First-principles data

hybrid DFT (HSE06) run on CdI2-type hafnium disulphide, Cl_i center (remark: the guest may have taken a host atom's site) finished: distance between Cl and its nearest neighbor Hf in the +1 charge state = 2.61 angstrom
r²SCAN+rVV10 run on a free-standing (100) film of 6 cation layers cut from polar orthorhombic (Pca21) Hf0.5Zr0.5O2, polar axis c, Hf and Zr in alternate planes, at +3% biaxial strain, bare (remark: not checked against measurements; it may have no barrier to the lower form; only metastable) finished: effective coordination number (ECN) in cation layer 1, counting from the positively polarised face = 4.9, effective coordination number (ECN) in cation layer 2, counting from the positively polarised face = 6.8, effective coordination number (ECN) in cation layer 3, counting from the positively polarised face = 6.7, effective coordination number (ECN) in cation layer 4, counting from the positively polarised face = 6.5, effective coordination number (ECN) in cation layer 5, counting from the positively polarised face = 6.0, effective coordination number (ECN) in cation layer 6, counting from the positively polarised face = 4.8
DFT (r2SCAN) run on (102)[010] symmetric tilt GB in C11b-structure WSi2 (remark: not checked against measurements; a lower structure may exist) finished: grain boundary formation energy = 1.955 J/m², excess volume per unit area = 0.40 angstrom
optB88-vdW//rev-vdW-DF2 run on CH3CHC adsorbate on the Si termination of TiSi(210) (axis convention b < c < a) (remark: the same calculation in rev-vdW-DF2 missed its lab check) finished: reaction energy of formation from gaseous CH4 and gaseous H2 = 2.64 eV
DFT (r2SCAN) run on amorphous phase of In-Ga-Zn-O with 10:1:1 cation stoichiometry, O atom (bonded to 3 In and 1 Zn; 3.58 Å from the defect) at an O vacancy (charge 0; the missing O was bonded to 3 In; nearest metals In at 2.0 Å, In at 2.1 Å, In at 2.3 Å, In at 2.9 Å and Zn at 3.2 Å) (remark: such values missed their lab check; a learned potential made the glass; it may ionize in a larger cell) finished: C_Q(¹⁷O) = 3.33 MHz, ηQ = 0.27
hybrid DFT (HSE06) run on ferroelectric lithium metatantalate in R3c, W_Li center (remark: a further charge may be stable) finished: max. stable charge state q = 5 e, minimum stable charge state = -1 e
optB88-vdW//rev-vdW-DF2 run on the reaction Ru(dmbd)* + O* → Ru* + CH3C(CH2)C(CH2)(CH3)O* on Ru(0001), dmbd: 2,3-dimethylbutadiene (remark: this method puts whole depositions too far uphill) finished: reaction energy with each species adsorbed separately = 1.30 eV
r²SCAN + Landauer transport run on the bcc V(110) / fcc Cu(111) junction, listed from the bottom up, matched at 5:6 surface cells, strained by up to 1.9%, each crystal's close-packed rows turned from the last one's by 19° (remark: this method missed its lab check; an idealized interface; may not be converged; its magnetic state is unsure) finished: specific resistance = 1.07 fΩ m², average reflection probability R for electrons incident from the lower V side = 66.8 %, mean electron reflection probability for incidence from the upper Cu = 50.8 %, area-normalized Landauer conductance = 0.5486 ×10¹⁵ S/m²
HSE06 ΔSCF on r²SCAN geometries run on amorphous InGaZnO4 (cooled at 270 K/ps), O atom (neighbours Ga at 2.04 Å (which has 5 O), In at 2.08 Å (5 O), Zn at 2.17 Å (5 O), In at 2.21 Å (5 O); 3.84 Å from the defect) at an O vacancy holding one H (charge +1; as H on metal; the missing O was bonded to 2 In and 1 Ga; nearest metals Ga at 1.9 Å, In at 2.3 Å, In at 2.6 Å, Zn at 2.8 Å and In at 3.1 Å) (remark: not checked against measurements; a learned potential made the glass; without the cell's charged background, about 0.2 eV higher per unit of positive charge) finished: ΔBE(O 1s) relative to the O mean in the defect-free film = -0.02 eV
DFT (r2SCAN) run on F_O in an amorphous-Ta2O5 stack between TiN(001) electrodes carrying 5.2×10¹⁴ additional O per cm², in the a-Ta2O5 dielectric, 10.6 Å from the terminating plane of the electrode at interface 1, first shell of 2 Ta, density per area 8.6×10¹³ cm⁻² (remark: one site in one model; includes a wider rearrangement of the stack; not checked against measurements) finished: E_f at the electrode's EF (F2 and O2 molecule references) = -0.49 eV
RPBE//rev-vdW-DF2 run on CH3CH2C(C)(O)CHCHC on Rh(211) (remark: the same calculation in rev-vdW-DF2 missed its lab check) finished: formation energy referenced to gas-phase CH4, H2O and H2 = 9.07 eV
CCSD(T)//ωB97X-D3(BJ) run on electron-induced loss of a singly charged bromine cation from gas-phase SbHBr2 leaving neutral SbHBr and 2 free electrons (remark: not checked against measurements) finished: Eth (thermochemical, 0 K) = 14.35 eV
r²SCAN ΔSCF on r²SCAN+rVV10 geometries run on hydroxylated monoclinic ZrO2(-111), with 4.5 bridging OH per nm², O atom (in C2H7NOZr; bonded to H and Zr) of the adsorbed product of the step (O)2Zr(NMe2)2* + H2O → (O)2Zr(NMe2)(OH)* + HNMe2 (earlier: Zr(NMe2)4 binds at O-H and loses NMe2 as HNMe2, then the grafted group loses NMe2 as HNMe2 to another O-H), coverage 0.75 per nm² (remark: not checked against measurements; the product may have lower forms) finished: EB(O 1s) − EB(O 1s of O bonded to 2 H in gas-phase H2O) = -3.81 eV, O 1s initial-state shift vs. O bound to 2 H in H2O(g) = -0.78 eV, O 1s final-state shift (screening part only) vs. O bonded to 2 H in H2O(g) = -3.03 eV
B2GP-PLYP-D3(BJ)//ωB97X-D3(BJ) run on gas-phase dissociative electron attachment e⁻ + PPhCl2 → PCl2⁻ + Ph (remark: not checked against measurements) finished: Eth (thermochemical, 0 K) = 1.92 eV
r²SCAN+rVV10//rev-vdW-DF2 run on CCHCHCHC adsorbate on γ-phase TiAl(110) with Al termination (remark: the same calculation in rev-vdW-DF2 missed its lab check; the slab's lower magnetic state isn't used) finished: reaction energy of formation from gaseous CH4 and gaseous H2 = 5.56 eV
transition-state theory on r²SCAN-D4//PBE0-D3(BJ) run on gas-phase reaction SiH3(iBu) → SiH2 + isobutane (remark: not checked against measurements) finished: log10(k∞/s⁻¹) at 200 °C = -16.7, log10(k∞/s⁻¹) at 300 °C = -11.4, log10(k∞/s⁻¹) at 400 °C = -7.7
DFT (r2SCAN) run on amorphous phase of In-Ga-Zn-O with 2:1:1 cation stoichiometry, In atom (bonded to 6 O; 2.45 Å from the defect) at an O vacancy holding one H (charge +1; as H on metal; the missing O was bonded to 3 In and 1 Zn; nearest metals In at 1.9 Å, In at 2.5 Å, Zn at 2.6 Å, In at 2.7 Å and In at 3.3 Å) (remark: such values missed their lab check, which had only other elements; a learned potential made the glass; includes a lasting rearrangement of the glass) finished: QCC C_Q for In-115 = -278 MHz, ηQ = 0.72
CCSD(T)//ωB97X-D3(BJ) run on electron-impact fragmentation of WCl2 gas into the cation WCl⁺ and the atomic anion Cl⁻ (remark: not checked against measurements; a ground state's spin is unsure) finished: Eth (thermochemical, 0 K) = 8.87 eV
DFT (r2SCAN) run on amorphous phase of In-Ga-Zn-O with 5:1:3 cation stoichiometry, O atom (bonded to 2 In and 1 Ga at 1.90 to 2.14 Å), sample 3, generated by quenching, no defect introduced (remark: such values missed their lab check; a learned potential made the glass) finished: C_Q(¹⁷O) = -3.90 MHz, ηQ = 0.86
rev-vdW-DF2//r²SCAN+rVV10 run on β-Si3N4(0001) with 6.0 NH2 and 6.0 NH per nm², etch step (*N)2SiF2 + H2O(g) → (*N)SiF2(OH) + *NH (H2O breaking the Si-N back bond; once the site has reacted with 1 HF; the site also has a dative bond to *NH2), 1.50 nm² cell (remark: r2SCAN+rVV10 missed its lab check on barriers; a higher saddle may lie on the way) finished: energy barrier from the adsorbed state = 1.00 eV, energy of the transition state relative to the isolated reactants = 0.46 eV, transition-state energy relative to the final state, ETS − EFS = 1.03 eV
rev-vdW-DF2 + harmonic transition-state theory run on outward diffusion of N at the Si-terminated TaSi2(10-12) surface, 1.0 N atoms/nm², from its most stable site up to 2.15 Å deep to that on the surface (remark: not checked against measurements) finished: rate constant at 200 °C expressed as log₁₀(k/s⁻¹) = 7.7, rate constant at 300 °C expressed as log₁₀(k/s⁻¹) = 8.6, rate constant at 400 °C expressed as log₁₀(k/s⁻¹) = 9.3
r²SCAN+rVV10 run on Pca2₁ ZrO2 with 3.12% Ba on cation sites, compensated by vacancies on 1.56% of O sites, (001) film, in-plane biaxial strain -1%, a single quasi-random Zr31BaO63 configuration, best (lowest) unconstrained path found for reversing P in 32 f.u. (remark: not checked against measurements) finished: energy barrier to polarisation reversal, ΔEb = 29.0 meV per formula unit
PBEsol on r²SCAN+rVV10 geometries run on a free-standing (-111) film of 8 cation layers cut from monoclinic (P21/c) HfO2, with 4 H2O taken up on each face per 44 Å² cell (remark: the same calculation in r2SCAN+rVV10 missed its lab check) finished: surface formation energy (mean of both faces, relative to the crystal and free H2O at 0 K) = -0.53 J/m², [E(slab + n H2O) − E(bare slab) − n E(H2O)]/n = -1.156 eV
r²SCAN+rVV10 run on ZnEt2 adsorbed on θ-TaN(0001), with a full layer of NH in the places of the next N, adsorbed as the whole molecule, 1.12 per square nanometre (remark: not checked against measurements; an idealized termination) finished: E_ads (negative for stable adsorption) = -0.63 eV
transition-state theory on rev-vdW-DF2//r²SCAN+rVV10 run on amorphous Al2O3 with 7.2 OH/nm², 3-hexyne adsorbed, in-plane cell area 1.11 nm², pressure of the gas 10 Pa (remark: not checked against measurements; includes a surface proton's move; one patch of a glass that a learned potential made; the slab has a lower form) finished: log10(θ) at adsorption-desorption equilibrium for the intact molecule, 250 °C, reactions ignored = -6.9
r²SCAN+rVV10//rev-vdW-DF2 run on SiH2Br* dissociation to SiHBr* + H* at the (110) surface of tungsten (remark: the same calculation in rev-vdW-DF2 missed its lab check) finished: activation energy from the adsorbed reactant = 0.03 eV
DFT (r2SCAN) run on amorphous phase of In-Ga-Zn-O with 1:3:6 cation stoichiometry, Zn atom (bonded to 4 O; 3.91 Å from the defect) at an O vacancy holding two H (charge +2; as one H on metal and a hydroxyl; the missing O was bonded to 1 In, 1 Ga and 2 Zn; nearest metals Ga at 1.9 Å, Zn at 2.0 Å, Zn at 2.2 Å, In at 3.1 Å and Ga at 3.5 Å) (remark: such values missed their lab check; a learned potential made the glass) finished: C_Q (e²qQ/h) of ⁶⁷Zn = 18.5 MHz, ηQ = 0.16
r²SCAN + Landauer transport run on Ta substituting for Si at the (011) twin boundary in C54 TiSi2, 3.53 solute atoms per nm², with a the shortest axis and c the longest (remark: this method missed its lab check on pure metals' clean boundaries; may not be converged) finished: segregation-induced change in GB specific resistance = 0.892 fΩ m², specific resistance = 1.72 fΩ m², mean electron reflection probability = 51.2 %, area-normalized Landauer conductance = 0.2980 ×10¹⁵ S/m²
DFT (r2SCAN) run on barium titanium oxide in P4mm, tetragonal perovskite structure, in shear on (010) along [100], other stresses relaxed (remark: in r2SCAN the structure is unstable, or nearly so, even before it's strained; on a coarse k-mesh that may miss the band edges) finished: bandgap at the r2SCAN peak stress = 1.28 eV
HSE06 on r²SCAN+rVV10 geometries run on wurtzite-structure Al0.67Sc0.33N with 16.7% of its cation sites occupied by Ga, (0001) film, in-plane biaxial strain 0%, a single quasi-random Al24Sc16Ga8N48 configuration, best (lowest) unconstrained path found for reversing P in 48 f.u. finished: theoretical band gap (at the transition state) = 4.13 eV
LAK on r²SCAN geometries run on amorphous In-Ga-Zn oxide (In:Ga:Zn = 4:1:1), O atom (bonded to 3 In and 1 Zn; 2.81 Å from the defect) at an O vacancy holding one H (charge -1; as H on metal; the missing O was bonded to 3 In and 1 Zn; nearest metals Zn at 1.6 Å, In at 2.1 Å, In at 2.2 Å, In at 3.6 Å and In at 3.7 Å) (remark: such values missed their lab check; a learned potential made the glass; it may ionize in a larger cell; metals trap two of the electrons, and in HSE06 such forms are almost never as stable as charge +1; includes a lasting rearrangement of the glass) finished: C_Q(¹⁷O) = 4.07 MHz
CCSD(T)//ωB97X-D3(BJ) run on the gas-phase dissociative ionization e⁻ + SnH2(OMe) → SnH2 + OCH3⁺ (rearranged) + 2 e⁻ (remark: not checked against measurements) finished: Eth (thermochemical, 0 K) = 9.35 eV